Simulation summary

crystal  space group  functional  result
LaMnNi4  Cmmm  r2SCAN meta-GGA  C44 42.8 GPa; C55 75.2 GPa; C66 39.5 GPa
Ca2SnGe2  P4/mbm  r2SCAN meta-GGA  interband imaginary permittivity ε″ at 3 eV 10; interband imaginary permittivity ε″ at 5 eV 6.8
AmMoO4  C2/c  r2SCAN+U  modulus of rigidity 60.6 GPa; modulus of elasticity 158 GPa; Poisson's ratio (μ) 0.30; crystal density 8.61 g cm⁻³; bulk modulus (K) 128 GPa; universal anisotropy index A^U 0.19
Ta3VMn4  P4/mmm  r2SCAN meta-GGA  density of electronic states at εF 0.39 per eV per atom
Ra2Cu2CmNbO8  P4/mmm  r2SCAN meta-GGA  magnitude of the Cu spin magnetic moment with spin-orbit coupling 0.49 μB; Cm spin moment magnitude (with SOC) 6.30 μB
RbTlAu2Se2  Amm2  r2SCAN+rVV10 shifted to the HSE06 gap  refractive index na at 589 nm 3.11; refractive index n along [010] at λ = 589 nm 2.76; refractive index along the c axis at 589 nm 2.96
C6H7K2NO9S  P-1  HSE06 hybrid DFT  calculated smallest direct band-gap energy Eg,dir 2.74 eV; calculated electronic band gap Eg with SOC included 2.74 eV
PbHgO  P4/nmm  r2SCAN+rVV10  number of electrons in occupied 6s states per Pb atom 1.7; band center ε_6s − EF of occupied Pb states -6.74 eV; number of electrons in occupied 6p states per Pb atom 1.4; band center ε_6p − EF of occupied Pb states -3.46 eV; number of electrons in occupied 5d states per Hg atom 10; band center ε_5d − EF of occupied Hg states -6.74 eV